{"formula": "CuCdO2", "sg": "Cmme", "xc": "r2SCAN+U", "ΔEf [eV atom⁻¹]": -1.01}
{"formula": "Mo3Bi", "sg": "P-3m1, No. 164", "xc": "r2SCAN+rVV10", "ΔEf [eV atom⁻¹]": 0.04}